DFT results

Compound	Case	Method	Remark	Surface stress along the cell's 5.01 Å edge (positive if tensile) [N/m]	Surface stress perpendicular to the cell's 5.01 Å edge (positive if tensile) [N/m]	Magnitude of the shear surface stress along the cell's 5.01 Å edge [N/m]
free-standing HfO2 slab (parent phase: polar orthorhombic Pca21, orientation: (001), cation layers: 2)	c as the polar axis, uptake of 2 H2O per surface plus transfer of 1 H⁺ from the positive to the negative surface, cell area 26 Å²	r2SCAN+rVV10	not checked against measurements	-0.66	-1.04	0.62